Q: What does DFT (r2SCAN) give for N on O's site with added H near the interface of amorphous SiO2 on amorphous InGaZnO4 (model 2) (1.8 Å into the amorphous SiO2 from interface 1) (remark: one site in one model; not checked against measurements)?
A: The binding energy of H relative to a free H atom (positive if bound), charge state 0 before and after binding is 4.99 eV, the E_b(H) at E_F = E_V of a-InGaZnO4 (vs. free H atom, E_b > 0 means bound) is 4.40 eV, the hydrogen binding energy (positive when bound, relative to the free atom) for a midgap Fermi level in amorphous InGaZnO4 is 4.99 eV and the E_b(H) at E_F = E_C of a-InGaZnO4 (vs. free H atom, E_b > 0 means bound) is 4.99 eV.

Task: estimate the HISS result for an O vacancy with added H near the interface of amorphous Al2O3 on amorphous InGaZnO4 (0.4 Å into the amorphous Al2O3 from interface 2) (remark: one site in one model; includes a wider rearrangement of the stack; not checked against measurements).
Answer: binding energy of H relative to a free H atom (positive if bound), charge state +1 before and after binding 3.89 eV